Calculated properties

HSE06 + SOC gives holes in ZnGeAsP in No. 24 a max. power factor/τ (Seebeck magnitude ≥ 100 μV/K, T = 300 K) of 8.3 ×10¹⁰ W/(m K² s) and a max. power factor/τ (Seebeck magnitude ≥ 100 μV/K, T = 600 K) of 34 ×10¹⁰ W/(m K² s).
r2SCAN + SOC gives NbIrSi in Pnma (remark: The undoped crystal's own electrons and holes change the coefficient by 10 μV/K or more up to 10²¹ per cm³ at 300 K, up to 10²¹ at 600 K and up to 10²¹ at 900 K, and the second set's often at heavier doping and lower temperature too. Those values, of which some even have their sign reversed, hang on the overlap, and on giving electrons and holes the same relaxation time. HSE06 gives these bands no gap) an intrinsic σ/τ along the a axis at 300 K of 62 ×10¹⁸ per Ω m s, an intrinsic σ/τ along the a axis at 600 K of 59 ×10¹⁸ per Ω m s, an intrinsic σ/τ along the a axis at 900 K of 59 ×10¹⁸ per Ω m s, a conductivity-to-relaxation-time ratio (undoped, b direction, 300 K) of 74 ×10¹⁸ per Ω m s, a conductivity-to-relaxation-time ratio (undoped, b direction, 600 K) of 75 ×10¹⁸ per Ω m s and a conductivity-to-relaxation-time ratio (undoped, b direction, 900 K) of 79 ×10¹⁸ per Ω m s.
r2SCAN predicts that LaGa3(BO3)4 in No. 155 has an average phonon frequency of the La atoms of 133 cm-1, an average phonon frequency of the Ga atoms of 230 cm-1, an average phonon frequency of the B atoms of 900 cm-1 and an average phonon frequency of the O atoms of 520 cm-1.
r2SCAN predicts that Sr2DyRuO6 in No. 14 has an rms displacement u_rms of Sr along [100] at T = 298 K of 0.087 Å, a b-axis RMS displacement of Sr at 298 K of 0.090 Å, a 298 K rms displacement ⟨u_c²⟩^(1/2) of strontium atoms of 0.088 Å, an rms displacement u_rms of Dy along [100] at T = 298 K of 0.062 Å, a b-axis RMS displacement of Dy at 298 K of 0.061 Å and a 298 K rms displacement ⟨u_c²⟩^(1/2) of dysprosium atoms of 0.063 Å.
r2SCAN + SOC predicts that CdI2-type platinic oxide has an intrinsic σ/τ along the a axis at 900 K of 0.0010 ×10¹⁸ per Ω m s and an intrinsic c-axis conductivity per unit relaxation time (σc/τ) at T = 900 K of 0.00052 ×10¹⁸ per Ω m s.
r2SCAN gives K2SnO2 in No. 19 a k²_max (thickness-shear mode) of 0.7 %, a largest thin-film piezoelectric coefficient e31,f of 0.10 C/m2 and a maximum energy harvesting figure of merit of 0.13 GPa.
r2SCAN gives TbPdTl in No. 189 a highest phonon energy ħω_max of 20 meV.
r2SCAN+U and HSE06 gives Mn4Nb2O9 in No. 165 a highest polar longitudinal optical phonon frequency of 752 cm-1.
r2SCAN predicts that SrGeN2 in No. 15 has a specific heat cv at 298 K of 0.404 kJ/(kg K).
r2SCAN+U predicts that LaV(PO4)2 in C2 (at 600 K) has a lattice thermal conductivity along the a axis of 1.7 W/(m K), a κph ∥ b of 2.3 W/(m K) and a κ_lat (c axis) of 1.5 W/(m K).
r2SCAN gives BiRhTiO6 in No. 149 a 298 K rms displacement ⟨u_c²⟩^(1/2) of oxygen atoms of 0.091 Å and a r.m.s. amplitude of thermal vibration of O transverse to the c-axis at T = 298 K of 0.079 Å.
r2SCAN predicts that La2CuAlS5 in No. 36 has a per-axis rms displacement of La atoms from equilibrium at 0 K of 0.036 Å, a per-axis rms displacement of Cu atoms from equilibrium at 0 K of 0.054 Å, a per-axis rms displacement of Al atoms from equilibrium at 0 K of 0.052 Å and a per-axis rms displacement of S atoms from equilibrium at 0 K of 0.051 Å.
r2SCAN gives AgAlSeS in No. 24 (remark: signs depend on the cell's orientation) an electro-optic coefficient r41 of 2.09 pm/V, an electro-optic coefficient r63 of 1.89 pm/V and an electro-optic coefficient r52 of 1.39 pm/V.
r2SCAN+rVV10 gives ordered ZnTe0.5Se0.5 in No. 122 a per-axis rms displacement of Zn atoms from equilibrium at 0 K of 0.049 Å, a per-axis rms displacement of Te atoms from equilibrium at 0 K of 0.038 Å and a per-axis rms displacement of Se atoms from equilibrium at 0 K of 0.042 Å.
r2SCAN predicts that CsAs4F13 in I-4 (remark: signs depend on the cell's orientation) has a r63^el of -0.25 pm/V, a r13^el of -0.46 pm/V, a r51^el of -0.44 pm/V and a r41^el of -0.25 pm/V.
r2SCAN gives GeSiON2 in No. 4 a specific heat cv at 298 K of 0.520 kJ/(kg K).
r2SCAN gives Ca3Ta2O8 in No. 15 (at 300 K) a frequency ω at which the normalized cumulative κL of 100 nm grains reaches 50% of 57 cm-1 and a frequency ω at which the normalized cumulative κL of 100 nm grains reaches 90% of 375 cm-1.
r2SCAN predicts that GaSiO3 in No. 162 has a per-axis rms displacement of Ga atoms from equilibrium at 0 K of 0.036 Å, a per-axis rms displacement of Si atoms from equilibrium at 0 K of 0.039 Å and a per-axis rms displacement of O atoms from equilibrium at 0 K of 0.048 Å.
HSE06 gives NiFeSe4 in P21/c an ε∞ of 11.6, an index of refraction of 3.41, a double refraction of 0.015, a normal-incidence reflectance below the band gap of 0.299 and an electronic dipole polarizability of 19.2 Å³ per formula unit.
r2SCAN+U predicts that orthorhombic NdCoO3 in Pnma (at 600 K) has a frequency ω at which the normalized cumulative κL of 100 nm grains reaches 50% of 73 cm-1 and a frequency ω at which the normalized cumulative κL of 100 nm grains reaches 90% of 356 cm-1.
HSE06 gives electrons in RbErO2 in No. 166 a 600 K Seebeck coefficient when doped to 1e+18 carriers per cubic centimeter of -615 μV K⁻¹, a 600 K Seebeck coefficient when doped to 1e+19 carriers per cubic centimeter of -418 μV K⁻¹, a 600 K Seebeck coefficient when doped to 1e+20 carriers per cubic centimeter of -226 μV K⁻¹ and a 600 K Seebeck coefficient when doped to 1e+21 carriers per cubic centimeter of -80 μV K⁻¹.
r2SCAN gives Li7SbO6 in R3 an elastic constant C15 of 11.5 GPa.
r2SCAN and HSE06 predicts that Gd3MnGaS7 in No. 173 (remark: signs depend on the cell's orientation) has a d14 coefficient of 0.2 pC/N, a d15 coefficient of 1.3 pC/N, a d31 coefficient of 5.7 pC/N and a d33 coefficient of -19.0 pC/N.
HSE06 + SOC predicts that holes in cubic antiperovskite rubidium auride oxide has a largest ratio of power factor to scattering time at 300 K of 52 ×10¹⁰ W/(m K² s), a largest ratio of power factor to scattering time at 600 K of 95 ×10¹⁰ W/(m K² s) and a largest ratio of power factor to scattering time at 900 K of 120 ×10¹⁰ W/(m K² s).
r2SCAN gives ordered Mg0.5Zn0.5O in No. 26 a refractive index na (E ∥ a) of 1.848, an index of refraction for b-polarized light of 1.822 and a n (E ∥ c) of 1.852.
HSE06 + SOC gives electrons in Al2TiO5 in Cmc21 a 300 K Seebeck coefficient when doped to 1e+18 carriers per cubic centimeter of -736 μV K⁻¹, a 300 K Seebeck coefficient when doped to 1e+19 carriers per cubic centimeter of -538 μV K⁻¹, a 300 K Seebeck coefficient when doped to 1e+20 carriers per cubic centimeter of -340 μV K⁻¹ and a 300 K Seebeck coefficient when doped to 1e+21 carriers per cubic centimeter of -146 μV K⁻¹.
r2SCAN gives zinc indium selenide (ZnIn2Se4) in No. 111 a NLO coefficient d_powder of 34.5 pm/V, a d_max for E(2ω) ∥ E(ω) of 47.2 pm/V and a Miller coefficient of 0.168 pm/V.
HSE06 + SOC gives holes in germanium ditelluride (GeTe2) in No. 122 a 600 K Seebeck coefficient when doped to 1e+18 carriers per cubic centimeter of 492 μV K⁻¹, a 600 K Seebeck coefficient when doped to 1e+19 carriers per cubic centimeter of 312 μV K⁻¹, a 600 K Seebeck coefficient when doped to 1e+20 carriers per cubic centimeter of 160 μV K⁻¹ and a 600 K Seebeck coefficient when doped to 1e+21 carriers per cubic centimeter of 73 μV K⁻¹.
r2SCAN predicts that KScH2As2O8 in No. 15 has a vibrational free energy at 50 K of 105 meV/atom, a vibrational free energy at 100 K of 103 meV/atom, a vibrational free energy at 200 K of 93 meV/atom, a vibrational free energy at 298 K of 76 meV/atom, a vibrational free energy at 600 K of -6 meV/atom and a vibrational free energy at 1000 K of -165 meV/atom.
HSE06 + SOC gives electrons in Ba2SrB2S6 in No. 12 a max. power factor/τ (Seebeck magnitude ≥ 100 μV/K, T = 300 K) of 4.8 ×10¹⁰ W/(m K² s).
HSE06 predicts that Ca6NbO8 in No. 225 has an ε∞ of 3.41, an index of refraction of 1.85, a double refraction of 0.000, a normal-incidence reflectance below the band gap of 0.088 and an electronic dipole polarizability of 22.7 Å³ per formula unit.
r2SCAN+rVV10 gives Cs3InS3 in No. 12 (at 300 K) a median mean free path (MFP) of heat-conducting phonons of 14 nm, a median group velocity vg of the heat carriers of 1.5 km/s and a τ_median of heat-conducting phonons of 7.7 ps.